Crystal, Space group, System, Theory, Remark, Result
perovskite SrTiO3 with 1 In_Ti and 1 Ta_Ti substitutions in 4 formula units, -, "most favorable arrangement found, cell and ions relaxed, space group P1, pseudo-cubic axes with a ≤ b ≤ c, monodomain fixed-strain response at 0 K", DFT (LDA), "the same calculation in r2SCAN+rVV10 missed its lab check; the cell is polar, so this may be a frozen ferroelectric's response; omits the quantum motion that keeps real SrTiO3 non-polar", ΔD/(ε_0 ΔE) along c between E = ±1 MV/cm 77.1; field-induced polarization at 1 MV/cm along c (stiffer field polarity) 5.86 μC/cm²; stored energy per unit volume at 1 MV/cm applied along c in the stiffer sense 2.82 J/cm³; field-induced polarization at 1 MV/cm along c (softer field polarity) 7.62 μC/cm²; energy storage density at 1 MV/cm in the softer direction along the c axis 3.68 J/cm³
intermediate in the aqueous cleavage of the Si-Cl bond of SiCl3-Cl by acid hydrolysis with H3O⁺, -, "3 further explicit waters, etchant at 1 mol/L, associative path; at this point: adduct", B3LYP-D4/C-PCM, -, interatomic distance r(Si-Cl) for the bond to the departing group 2.100 Å; new Si–O bond length 1.878 Å; angle between the newly formed bond and the leaving-group bond 89 deg
amorphous InGaZnO4 (a-InGaZnO4), -, "O atom (bonded to 1 In, 1 Ga and 1 Zn at 1.84 to 2.08 Å), sample 7, generated by quenching, no defect introduced", HSE06 on r2SCAN geometries, such values missed their lab check; a learned potential made the glass, ¹⁷O quadrupole coupling C_Q (eQV_zz/h) 4.10 MHz
gaseous PF4, -, name: phosphorus tetrafluoride, ωB97M-V//ωB97X-D3(BJ), not checked against measurements, VIE 10.61 eV; adiabatic ionization potential 7.56 eV; vertical electron affinity 1.68 eV; AEA 3.13 eV; anion vertical detachment energy 4.36 eV
one Cu atom adsorbed on two Ir monolayers grown pseudomorphically on Ru(0001), -, -, transition-state theory on RPBE with r2SCAN+rVV10's prefactor, not checked against measurements; the added element's arrangement is assumed, jump rate per path along the easiest diffusion direction at 25 °C 1.3e+10 s⁻¹; jump rate per path along the easiest diffusion direction at 100 °C 3.6e+10 s⁻¹
substitutional tungsten (W_Ga) with additional hydrogen near the a-Al2O3/a-InGaZnO4 heterointerface, -, "d_int = 0.5 Å (in a-InGaZnO4, from interface #1)", hybrid DFT (HSE06), one site in one model, total spin moment in charge state +2 0.00 Bohr magnetons
reaction Nb(CH3)3Cl2(g) + 6 SiH3Cl(g) → NbSi2(s) + 3 SiH2Cl2(g) + SiCl2(g) + 9/2 H2(g) + 3 CH4(g), -, -, ωB97M-V with measured sublimation enthalpies and rev-vdW-DF2's formation energy of the solid, this method missed its lab check, reaction enthalpy at 298 K -4.30 eV
an isolated pair of neutral Cr and Ga atoms, -, "lowest electronic state found, relative to the separate atoms", scalar-relativistic r2SCAN, not checked against measurements, interatomic potential energy U(r) at r = 0.6 Å 651.4 eV; interatomic potential energy U(r) at r = 0.7 Å 381.2 eV; interatomic potential energy U(r) at r = 0.8 Å 236.7 eV; interatomic potential energy U(r) at r = 0.9 Å 150.2 eV; interatomic potential energy U(r) at r = 1 Å 95.27 eV; interatomic potential energy U(r) at r = 1.1 Å 60.83 eV
single Ir atom adsorbed on monolayer WSe2, -, before reaction with the surface, rev-vdW-DF2, the same calculation in r2SCAN+rVV10 missed its lab check, adsorption energy relative to the isolated gas-phase atom (positive = exothermic) 2.84 eV
B at the coincidence interface of Ru(0001) with β-Si3N4(0001), -, "solute coverage 1 atom per 1.58 nm², 25:3 coincidence cell, 30° rotation, Si3N4 strained 2.6% and 2.6%", RPBE, "not checked against measurements; an idealized interface, with no sites tried inside the Si3N4", min E_seg vs. interstitial solute in bulk Ru (E_seg < 0: segregation favored) -1.67 eV
monoclinic HfO2, -, "C_O defect, charge +1, spin 1/2, on the O site with 3 Hf at a mean 2.08 Å, about C1 symmetry, nucleus: O with 1 C at 1.46 Å and 3 Hf at 2.20 to 2.22 Å, 1.46 Å from the atom with the most spin", DD-PBE0 on HSE06 geometries, -, Fermi contact hyperfine coupling a_iso of ¹⁷O -9.84 MHz; b(¹⁷O) in A∥ = a + 2b -11.3 MHz; ¹⁷O nuclear quadrupole coupling e²Qq/h -7.38 MHz; site spin magnetisation (Voronoi-cell integration) 0.069 electrons
"bare Si(100), with buckled dimers (p(2×2))", -, "Cl atom (bonded to Hf, and to Si of the surface; one of 2 alike) of intact adsorbed HfCl4, coverage 0.85 per nm²", HSE06 ΔSCF on r2SCAN+rVV10 geometries, "its lab check passed, but had no case like this; at best metastable, as a reacted form is lower", Cl 2p3/2 core-electron binding energy (CEBE) from the adsorbate-free substrate's vacuum level on a scale anchored to one measured line 204.89 eV
organosilicate glass (SiCOH) with 25% of the bridging O atoms replaced by CH2 (Si32C16O48H32 supercell), -, "reaction Si-O + NH3 → Si-NH2 + H-O of one molecule with one Si-O bond, representative site, bond length 1.64 Å, first shell of attacked Si: 2 O + 2 C, first shell of leaving O: 2 Si at 131° to the bond, transition-state value", r2SCAN+rVV10, the glass is a bond-switching model, Si–O distance (attacked atom to leaving atom) 2.10 Å; distance from the molecule-derived N to the attacked Si site 1.82 Å; separation of the migrating hydrogen from the molecule-derived nitrogen 2.02 Å; internuclear distance r from the migrating H to the leaving-group O 0.98 Å
the gas-phase reaction Cr(iPr-amd)3 → Cr(iPr-amd)2 + iPr-amd, -, "iPr-amd: N,N'-diisopropylacetamidinato", a collision-limit estimate on PBE0-D3(BJ), not checked against measurements, log₁₀ of the upper-bound high-pressure-limit rate coefficient in s⁻¹ at 200 °C -7.3; log₁₀ of the upper-bound high-pressure-limit rate coefficient in s⁻¹ at 300 °C -2.1; log₁₀ of the upper-bound high-pressure-limit rate coefficient in s⁻¹ at 400 °C 1.5
"CO2 on O-terminated TiN(111), with 1 ML O in the next-layer N sites and 1/3 of the O atoms capped by H", -, "molecular adsorption, coverage 1.08 nm⁻²", rev-vdW-DF2, not checked against measurements; an idealized termination, "electronic adsorption energy ΔE_ads, exothermic negative -0.37 eV"
a-Al2O3 with a surface OH coverage of 7.2 per nm², -, "reaction CoCp(CO)2 → Co(C5H5)(CO)* + CO (CoCp(CO)2 = dicarbonyl(cyclopentadienyl)cobalt), 1.11 nm² surface unit cell, gas-phase pressure of 10 Pa", transition-state theory on ωB97M-V//r2SCAN+rVV10, r2SCAN+rVV10 missed its lab check on sticking probabilities; includes a surface proton's move; its electronic state is in doubt; one patch of a glass that a learned potential made; the slab has a lower form; with estimated vibrations, "log10 of the site-normalized net reaction rate in s⁻¹ at 150 °C, with competing channels neglected -5.5; log10 of the site-normalized net reaction rate in s⁻¹ at 250 °C, with competing channels neglected -4.5; log10 of the site-normalized net reaction rate in s⁻¹ at 350 °C, with competing channels neglected -3.8; log10 of the site-normalized net reaction rate in s⁻¹ at 450 °C, with competing channels neglected -3.2"
wurtzite-structure AlN containing 4.17 at.% magnesium and 2.08 at.% tantalum relative to total cations, -, "unstressed, one Al45Mg2TaN48 SQS, uniform polarity inversion across the flat-layer hexagonal state", r2SCAN+rVV10, this method missed its lab check; real films switch at far lower fields, "ideal coercive field from the steepest point of the switching energy profile, forward 27.4 MV/cm; E_c (intrinsic, max. path slope, backward) 27.4 MV/cm"
a-In-Ga-O (cation ratio In:Ga = 3:1), -, "In atom (with a share of the trapped electrons; neighbours O at 2.09, 2.26, 2.29 and 2.35 Å; nearest metal Ga at 2.75 Å; 3.53 Å from the defect) at interstitial H (charge -1; as a hydroxyl; nearest metals In at 2.6 Å, Ga at 2.8 Å, Ga at 2.8 Å, In at 2.9 Å and Ga at 3.0 Å)", DFT (r2SCAN), "a learned potential made the glass; it may ionize in a larger cell; metals trap two of the electrons, and in HSE06 such forms are almost never as stable as charge +1", sphere-projected s population difference for the same atom (defective minus defect-free) 0.14
a-In-Ga-O (cation ratio In:Ga = 1:1), -, "O atom (bonded to 2 In and 1 Ga; 3.35 Å from the defect) at interstitial H (charge -1; as a hydroxyl; nearest metals Ga at 2.4 Å, Ga at 2.4 Å, Ga at 2.6 Å, In at 2.9 Å and In at 3.1 Å)", LAK on r2SCAN geometries, "such values missed their lab check; a learned potential made the glass; it may ionize in a larger cell; metals trap two of the electrons, and in HSE06 such forms are almost never as stable as charge +1; includes a lasting rearrangement of the glass", ¹⁷O quadrupole coupling C_Q (eQV_zz/h) 4.92 MHz
sixfold-coordinated site on GaF3(01-12), -, "reaction Ga* + F* + Al(CH3)3(g) → Ga(CH3)* + AlF(CH3)2(g) at a top Ga atom (originally bonded to 6 F), 2.01 nm² surface cell", HSE06-D3(BJ)//r2SCAN+rVV10, not checked against measurements; a state may be metastable, reaction energy of the ligand's uptake -1.30 eV
"Cl-transfer step from adsorbed BHCl to the Co(0001) surface, BHCl* → BH* + Cl*", -, -, harmonic transition-state theory on RPBE//rev-vdW-DF2, -, "200 °C forward rate constant, log10(k/s⁻¹) 5.6; 300 °C forward rate constant, log10(k/s⁻¹) 6.8; 400 °C forward rate constant, log10(k/s⁻¹) 7.6; log10 k_b (s⁻¹ per site, unit coverages) at 300 °C 6.6"
antipolar orthorhombic (Pbca) HfO2 with Ce on 3.12% of the cation sites, -, "stress-free, one quasi-random Hf31CeO64 cell", r2SCAN+rVV10, -, Ce effective coordination number 6.8; mean bond length around Ce 2.258 Å; Hf effective coordination number 6.9; mean bond length around Hf 2.135 Å; O effective coordination number 3.4; mean bond length around O 2.136 Å
3C-SiC, F-43m, "H on C's site, charge +1, H relaxed off the site, like an interstitial beside a vacancy, no free-carrier scattering, 1e20 defects/cm³", PBEsol (partly with r2SCAN force constants) + T-matrix and Boltzmann transport, "the same calculation in r2SCAN missed its lab check on dopants that give free carriers; from a small supercell, whose images affect the defect strongly", average mass-only phonon-defect scattering rate at 2 THz 0.011 ns⁻¹; average mass-only phonon-defect scattering rate at 3 THz 0.056 ns⁻¹; average mass-only phonon-defect scattering rate at 4 THz 0.18 ns⁻¹; average mass-only phonon-defect scattering rate at 6 THz 0.93 ns⁻¹; average mass-only phonon-defect scattering rate at 8 THz 3.7 ns⁻¹; average mass-only phonon-defect scattering rate at 12 THz 5.2 ns⁻¹
amorphous In-Ga-Zn oxide (In:Ga:Zn = 4:1:1), -, "Zn atom (neighbours O at 1.91, 2.02, 2.16 and 2.16 Å; H at 1.73 Å; nearest metal In at 2.98 Å; 1.73 Å from the defect) at an O vacancy holding one H (charge -1; as H on metal; the missing O was bonded to 2 In, 1 Ga and 1 Zn; nearest metals Zn at 1.8 Å, In at 1.8 Å, Zn at 2.5 Å, In at 2.7 Å and In at 3.5 Å)", DFT (r2SCAN), "not checked against measurements; a learned potential made the glass; it may ionize in a larger cell; metals trap two of the electrons, and in HSE06 such forms are almost never as stable as charge +1; without the cell's charged background, about 0.2 eV higher per unit of positive charge; with the core hole its sign may differ", "initial-state zinc 1s core-electron binding energy minus its mean value in the film without defects 0.25 eV; ΔE_B(Zn 1s, initial state) with respect to the same site in the defect-free cell 0.37 eV"